Q: What does dielectric-dependent r2SCAN hybrid on r2SCAN geometries give for nickel on the gallium sublattice at a threading mixed dislocation with b = 1/3⟨11-23⟩ in GaN (gallium nitride) (P63mc) (b = 1/3⟨11-23⟩, line direction [0001], slip plane (1-100), lowest-energy core found, one defect every 10.4 Å along the line) (remark: the same calculation in r2SCAN missed its lab check in Si; may not be converged with the cell's size)?
A: The segregation energy to the dislocation for charge state 0, sign chosen so that positive means attraction is 1.32 eV.

Q: What does ωB97M-V//ωB97X-D3(BJ) give for dissociative electron attachment to gas-phase ZrF yielding F⁻ and Zr (remark: not checked against measurements; a ground state's spin is unsure; an atom's spin-orbit lowering may be too small)?
A: The 0 K thermochemical limit for the reaction is 3.02 eV.

Q: What does HSE06 give for copper substituting for germanium in orthorhombic GeSe?
A: The nearest-neighbour Cu–Se distance, charge state 0 is 2.33 Å, the displacement of Cu from the lattice site in charge state 0 is 0.86 Å, the nearest-neighbour Cu–Se distance, charge state -1 is 2.33 Å and the displacement of Cu from the lattice site in charge state -1 is 0.96 Å.

Task: estimate the LDA result for antipolar Pbca-Hf0.5Zr0.5O2 with 12.5% of the host cations replaced by scandium and 3.12% of the oxygen sites left vacant to compensate (fully relaxed, single Hf14Zr14Sc4O62 SQS) (remark: not checked against measurements).
Answer: minimum pseudocubic lattice parameter 4.979 Å, intermediate-length cell edge in the pseudocubic setting 5.042 Å and largest pseudocubic lattice parameter 5.149 Å

Task: estimate the PBEsol with a finer k-mesh on r2SCAN+rVV10 geometries result for a shorted PbTiO3-based FeCAP (P4mm phase, (001) orientation) with Rh(001) electrodes (17 cation planes thick, ending in TiO2, fcc Rh strained to fit the film, abrupt single-domain model) (remark: the same calculation in r2SCAN+rVV10 missed its lab check; carriers spilled into the film in r2SCAN+rVV10, so barriers and fields reflect a pinned band edge, not the interface; includes any change in the interface's bonding).
Answer: n-type SBH difference between polarization states (away from minus toward the electrode) 0.78 eV

Task: estimate the HSE06 on r2SCAN geometries result for an O atom (neighbours Ga at 1.89 Å (which has 4 O), Ga at 1.91 Å (4 O), Zn at 1.95 Å (4 O); 2.12 Å from the defect) at an O vacancy (charge +2; the missing O was bonded to 2 In and 1 Ga; nearest metals Ga at 2.0 Å, In at 2.4 Å, Zn at 2.8 Å, Ga at 2.8 Å and In at 2.8 Å) in InGaZnO4 in a low-density amorphous state at 4.75 g/cm³ (remark: such values missed their lab check; a learned potential made the glass; includes a lasting rearrangement of the glass).
Answer: ¹⁷O quadrupolar coupling constant C_Q -5.79 MHz and EFG asymmetry parameter η 0.84

Task: estimate the r2SCAN result for an O atom (bonded to 1 In and 2 Ga at 1.84 to 2.18 Å) in amorphous multicomponent oxide with In, Ga and Zn cations in a mole ratio of 1:2:1 (sample 2, generated by quenching, no defect introduced) (remark: such values missed their lab check; a learned potential made the glass).
Answer: ¹⁷O quadrupolar coupling constant C_Q 4.92 MHz and EFG asymmetry parameter η 0.85

Q: What does rev-vdW-DF2 give for Al in place of one Ni atom 0.2 Å below the Al/Ni-terminated NiAl(110) surface (remark: this method missed its lab check on pure metals)?
A: The substitution energy of Al for Ni relative to solid Al and ferromagnetic bulk Ni is 0.45 eV and the E_seg (vs. equivalent site 4.2 Å deep, negative when this site is preferred) is -1.28 eV.